First-principles data

ilmenite-type ZnTiO3 (space group R-3), (0001) surface, 4.6 Å film by LDA (remark: doubtful: it includes the strain energy of another functional's geometry) → surface energy 1.05 J m⁻²
CdSiP2 (space group R3m) by SevenNet-0 (machine-learned potential) → heat of formation -0.06 eV/atom [expt.: CdSiP2 (I-42d): formation enthalpy = -108.8 kJ/mol]
MgCd2S3 (space group Pmn21), Sb substituting for S (next to 4 Cd), 8.33% Sb by r2SCAN+D3(BJ) → theoretical maximum gap around the Fermi energy 1.038 eV, theoretical gap between the highest occupied and lowest unoccupied levels 0.000 eV
SnGeO4, (001)-oriented slab, ~8 Å thick ({101} of the parent tetragonal lattice) by PBE → CBM depth below vacuum 6.25 eV